Simulation summary

We ran r2SCAN meta-GGA on Mo3B2 (P4/mbm) (remark: metallic, and in good metals electrons carry most of the heat) and found that its electronic thermal conductivity from the Wiedemann–Franz law at room temperature is 34 W/m-K, its bulk/shear modulus ratio is 1.72, its longitudinal elastic wave velocity (vl) is 7.86 km s⁻¹, its sound velocity vT (shear mode) is 4.50 km s⁻¹, its Debye velocity is 5.00 km s⁻¹, its θ_Debye is 662 K and its minimum phonon thermal conductivity is 1.9 W/m-K.

We ran r2SCAN meta-GGA on Sr4Mg (I4/mmm) and found that its resistivity–mean free path product along the worst axis is 33.4 ×10⁻¹⁶ Ω m² and its spin polarization of the current is 10 %.